RbCeAuSe3 (Cmcm, No. 63) | HSE06 | calculated band gap 1.38 eV
Li6NBr3 (P21/c, No. 14) | HSE06 | calculated band gap 3.48 eV
KSbS3 (Pc, No. 7) | HSE06 | calculated band gap 1.94 eV
CdGa4Sb4Se (R3m, No. 160) | HSE06 | calculated band gap 0.80 eV
hexagonal barium titanate (P63/mmc, No. 194) | DD-r²SCANH with spin-orbit coupling | calculated band gap 3.78 eV [experimental value: BaTiO3 (perovskite, P4mm): band gap = 3.3 eV (approximate)]
MnTiN (P4/nmm, No. 129) | r2SCAN | calculated band gap 0.00 eV
AgYS2 (R-3m, No. 166) | r2SCAN | calculated band gap 2.36 eV
Fe3Co4Al (P4/mmm) | r2SCAN | calculated band gap 0.00 eV